First-principles data

Crystal  System  Theory  Remark  Result
amorphous In-Ga-Zn oxide (In:Ga:Zn = 3:2:1)  hydroxyl's O at an O vacancy holding two H (charge +2)  LAK on r2SCAN geometries  such values missed their lab check; a learned potential made the glass  absolute value of C_Q(¹⁷O), averaged over 8 sites 5.57 MHz; ¹⁷O NMR quadrupolar coupling magnitude abs(C_Q), lowest of 8 sites 3.43 MHz; unsigned ¹⁷O QCC (C_Q), max. over 8 sites 7.79 MHz; 1σ scatter of absolute ¹⁷O C_Q values over 8 sites 1.33 MHz; ¹⁷O C_Q magnitude (mean of the 3 sites with 2 In and 1 Ga neighbors) 5.22 MHz; ¹⁷O C_Q magnitude (mean of the 4 sites with 1 In and 1 Ga neighbors) 6.36 MHz
amorphous In-Zn-O with In:Zn = 2:1  O atom (of those within 4 Å) whose 1s level changes most at an O vacancy (charge +2)  LAK on r2SCAN geometries  such values missed their lab check; a learned potential made the glass; some sites aren't minima in HSE06; some sites include a lasting rearrangement of the glass  absolute value of C_Q(¹⁷O), averaged over 35 sites 2.94 MHz; ¹⁷O NMR quadrupolar coupling magnitude abs(C_Q), lowest of 35 sites 1.26 MHz; unsigned ¹⁷O QCC (C_Q), max. over 35 sites 5.48 MHz; 1σ scatter of absolute ¹⁷O C_Q values over 35 sites 1.16 MHz; ¹⁷O C_Q magnitude (mean of the 4 sites with 2 In and 1 Zn neighbors) 4.80 MHz; ¹⁷O C_Q magnitude (mean of the 3 sites with 2 In and 2 Zn neighbors) 2.01 MHz
non-crystalline In–Ga–Zn oxide with [In]:[Ga]:[Zn] = 4:1:1  O atom (of those within 4 Å) whose 1s level changes most at an O vacancy holding two H (charge 0)  DFT-r2SCAN  such values missed their lab check; a learned potential made the glass; some sites include a lasting rearrangement of the glass  absolute value of C_Q(¹⁷O), averaged over 7 sites 3.82 MHz; ¹⁷O NMR quadrupolar coupling magnitude abs(C_Q), lowest of 7 sites 2.57 MHz; unsigned ¹⁷O QCC (C_Q), max. over 7 sites 5.83 MHz; 1σ scatter of absolute ¹⁷O C_Q values over 7 sites 1.15 MHz
amorphous In-Ga-O with In:Ga = 2:1  O atom (of those within 4 Å) whose 1s level changes most at an O vacancy (charge 0)  DFT-r2SCAN  such values missed their lab check; a learned potential made the glass; some sites may ionize in a larger cell; some sites aren't minima in HSE06; some sites include a lasting rearrangement of the glass  absolute value of C_Q(¹⁷O), averaged over 29 sites 3.68 MHz; ¹⁷O NMR quadrupolar coupling magnitude abs(C_Q), lowest of 29 sites 1.68 MHz; unsigned ¹⁷O QCC (C_Q), max. over 29 sites 6.31 MHz; 1σ scatter of absolute ¹⁷O C_Q values over 29 sites 1.15 MHz; ¹⁷O C_Q magnitude (mean of the 4 sites with 2 In and 1 Ga neighbors) 4.99 MHz; ¹⁷O C_Q magnitude (mean of the 6 sites with 2 In and 2 Ga neighbors) 3.56 MHz